Simulation summary

Crystal; System; Functional; Remark; Isotropic component of the aluminum-27 hyperfine interaction [MHz]; ²⁷Al anisotropic hyperfine constant b (A∥ = a + 2b) [MHz]
Al1 N1; germanium-titanium pair (GeAl–TiAl), charge +1, spin 1/2, about Cs symmetry, nucleus: Al with 4 N at 1.87 to 1.90 Å, 2.97 Å from the atom with the most spin, mean of 2 alike; PBEsol on HSE06 geometries; the isotropic part lacks core polarization; 6.71; 0.56
sapphire (Al2O3); hafnium-nitrogen pair (HfAl–NO), charge -1, spin 1/2, about C1 symmetry, nucleus: Al with 6 O at 1.85 to 2.00 Å, 3.46 Å from the atom with the most spin; HSE; the isotropic part lacks core polarization; 22.6; 1.32